Task: estimate the r2SCAN result for Fe diffusion via vacancies in TaN in P-6m2 (occupying the Ta lattice site, associated with a missing Ta atom).
Answer: Bader atomic charge of iron in the transition-state configuration 0.74 e, transition-state iron magnetic moment 2.73 Bohr magnetons, transition-state relaxation volume -3.8 Å3, d$_{min}$(Fe-N) at the TS 2.24 Å and d$_{min}$(Fe-Ta) at the TS 2.82 Å